Computed values

MnNi6Pt5 [Cmmm] | DFT (r2SCAN) | states at Fermi level with spin-orbit coupling 1.07 per eV per atom | cohesive energy with spin-orbit coupling 4.88 eV/atom
GaNb$_2$S$_4$ [Imm2] | DFT (r2SCAN) | electrons per atom (filled shells, Ga 4s) 1.8 | band centre from the Fermi level (filled shells, Ga 4s) -3.90 eV | electrons per atom (filled shells, Ga 4p) 1.1 | electrons per atom (filled shells, Nb 4d) 4.1 | electrons per atom (filled shells, S 3p) 4.4 | band centre from the Fermi level (filled shells, S 3p) -3.51 eV
Li$_2$CdMoF$_8$ [C2/m] | r²SCAN+U | energy above hull 57 meV/atom | density 4.19 g/cm³
KV$_2$O$_4$(SeO$_3$) [Pnma] | r²SCAN+U | nearest neighbours (V–O) 1.61 Å | nearest neighbours (Se–O) 1.69 Å | nearest neighbours (K–O) 2.72 Å
Ni$_5$AlAs$_2$ [Immm] | DFT (r2SCAN) | width of hyperbolic range 0.00 eV | mean interband ε2 from 800 to 2500 nm 41
Ba$_4$InIrO$_8$ [Cmmm] | DFT (r2SCAN) | electrons per atom (filled shells, Ba 5p) 5.9 | band centre from the valence band top (filled shells, Ba 5p) -12.02 eV | electrons per atom (filled shells, In 5s) 0.5 | band centre from the valence band top (filled shells, In 5s) -6.15 eV | electrons per atom (filled shells, In 5p) 0.7 | band centre from the valence band top (filled shells, In 5p) -4.33 eV
beta-bismuth monoiodide | r²SCAN+rVV10 | nearest neighbours (Bi–Bi) 3.03 Å | nearest neighbours (Bi–I) 3.11 Å
Ba$_2$SnO$_2$Se$_2$ [I4/mmm] | DFT (r2SCAN) | mean Bader charge (Ba) 1.49 e | mean Bader charge (Sn) 1.98 e | mean Bader charge (O) -1.37 e | mean Bader charge (Se) -1.11 e
Y3Ru2Ge2 [Pbcm] | DFT (r2SCAN) | states at the Fermi level 0.40 per eV per atom
Ba$_3$Ce$_2$UAs$_6$ [C2/m] | r²SCAN+rVV10 | states at Fermi level with spin-orbit coupling 0.91 per eV per atom
NbV$_3$(PO$_4$)$_6$ [P1] | r²SCAN+U | log moment slope with log volume 0.41 | hydrostatic bulk modulus 57.8 GPa
CaPd$_4$As$_2$ [Cmmm] | DFT (r2SCAN) | permittivity at 633 nm (ε1) -2.5 | permittivity at 633 nm (ε2) 14